Computed values

Q: What does r²SCAN+rVV10 give for rubidium hafnium fluoride (Rb2HfF6) (P-3m1, trigonal)?
A: The ΔH_f is -3.74 eV per atom.

Q: What does r2SCAN meta-GGA give for K2Mg(CO3)2 (R-3m, rhombohedral)?
A: The ΔH_f is -2.06 eV per atom.

Task: estimate the r2SCAN meta-GGA result for Ru2NbAl intermetallic (Fm-3m, cubic).
Answer: ΔH_f -0.75 eV per atom

Task: estimate the r²SCAN+rVV10 result for CsCu2TaSe4 (Ama2).
Answer: ΔH_f -0.89 eV per atom

Task: estimate the HSE06+D3 result for half-Heusler ScPtSb (F-43m, cubic).
Answer: ΔH_f -1.41 eV per atom

Task: estimate the r2SCAN meta-GGA result for rubidium tin fluoride (Rb2SnF6) (P-3m1, trigonal).
Answer: ΔH_f -3.00 eV per atom

Q: What does r2SCAN meta-GGA give for KZnP (P63/mmc)?
A: The ΔH_f is -0.59 eV per atom.

Q: What does r2SCAN meta-GGA give for Mg3CdS4 (P-43m)?
A: The ΔH_f is -1.44 eV per atom.

Task: estimate the GGA-PBEsol result for MgSnF6 (Fm-3m).
Answer: ΔH_f -2.90 eV per atom

Q: What does r²SCAN+D4 give for HfNBr (Pmmn, orthorhombic)?
A: The ΔH_f is -1.94 eV per atom.

Q: What does r²SCAN+rVV10 give for K4BeP2 (R-3m)?
A: The ΔH_f is -0.51 eV per atom.

Q: What does GGA-PBE give for cerium cobalt silicide (CeCoSi2) (Cmcm, orthorhombic)?
A: The ΔH_f is -0.78 eV per atom.

Task: estimate the GGA-PBEsol result for K2SiF6 (P-3m1, trigonal).
Answer: ΔH_f -3.18 eV per atom
Experimentally, K2SiF6 (Fm-3m) has a formation enthalpy of -2956 kJ/mol (298 K).

Q: What does r2SCAN meta-GGA give for PtHg intermetallic (R-3m, rhombohedral)?
A: The ΔH_f is 0.06 eV per atom.
Experimentally, PtHg (P4/mmm) has a formation enthalpy of -4.6 kcal/mol.

Q: What does r2SCAN meta-GGA give for GaAl3 (Pm-3m)?
A: The ΔH_f is 0.06 eV per atom.

Task: estimate the r2SCAN meta-GGA result for Ta4FeGe (P4/mcc).
Answer: ΔH_f -0.20 eV per atom

Q: What does r²SCAN+rVV10 give for thallium lutetium telluride (TlLuTe2) (R-3m, rhombohedral)?
A: The ΔH_f is -1.16 eV per atom.

Task: estimate the r2SCAN meta-GGA result for yttrium copper sulfide (YCuS2) (R3m, rhombohedral).
Answer: ΔH_f -1.52 eV per atom

Task: estimate the r2SCAN meta-GGA result for beta″-MgAl3.
Answer: ΔH_f 0.01 eV per atom

Task: estimate the r2SCAN meta-GGA result for potassium magnesium arsenide (KMgAs) (P4/nmm, tetragonal).
Answer: ΔH_f -0.86 eV per atom

Task: estimate the BEEF-vdW result for yttrium silver cadmium phosphide (YAgCdP2) (P3m1, trigonal).
Answer: ΔH_f -0.64 eV per atom

Task: estimate the r2SCAN meta-GGA result for lithium zinc phosphide (LiZnP) (P63mc, hexagonal).
Answer: ΔH_f -0.61 eV per atom

Q: What does r2SCAN meta-GGA give for ordered Mg0.75Zn0.25 (P63/mmc, hexagonal)?
A: The ΔH_f is -0.04 eV per atom.

Q: What does r2SCAN meta-GGA give for antiperovskite La3InN?
A: The ΔH_f is -1.04 eV per atom.

Task: estimate the r2SCAN meta-GGA result for silver magnesium indium sulfide (AgMg2InS4) (Pmn21, orthorhombic).
Answer: ΔH_f -1.11 eV per atom

Task: estimate the r²SCAN+rVV10 result for thallium mercury tin selenide (Tl2HgSnSe4) (I-42m, tetragonal).
Answer: ΔH_f -0.44 eV per atom

Task: estimate the r2SCAN meta-GGA result for SrZnAl3 intermetallic (I4mm, tetragonal).
Answer: ΔH_f -0.32 eV per atom

Q: What does r2SCAN meta-GGA give for cerium aluminum silicide (CeAlSi2) (P-3m1, trigonal)?
A: The ΔH_f is -0.53 eV per atom.

Task: estimate the r2SCAN meta-GGA result for antiperovskite Ce3AlN.
Answer: ΔH_f -0.88 eV per atom

Task: estimate the r²SCAN+rVV10 result for zinc-blende ZnSe (F-43m).
Answer: ΔH_f -0.83 eV per atom
Experimentally, ZnSe (F-43m) has a formation enthalpy of -39.9 kcal/mol.

Task: estimate the r²SCAN+rVV10 result for thorium arsenide (ThAs) (Fm-3m, cubic).
Answer: ΔH_f -1.60 eV per atom

Q: What does r2SCAN meta-GGA give for OsBi2 intermetallic (Pnnm, orthorhombic)?
A: The ΔH_f is 0.39 eV per atom.